formula	system	method	remark	mean H-N ICOHP (added H bonded to 1 N) [eV]	mean H-N bond order ICOBI (added H bonded to 1 N)
GaN(0001) with 75% of the surface Ga atoms terminated by OH and 25% by H<sub>2</sub>O, after adsorption of 7.6 HCl/nm²	surface unit cell of 1.05 nm²	r²SCAN+rVV10	a rebuilt layer, which a real surface needn't reach; from a provisional projection; the polar slab has an unscreened field; the starting surface has a lower form	-8.93	0.81